Computed values

[r²SCAN] La2Ni3PdSb4 (space group P-4m2): energy of formation = -0.80 eV per atom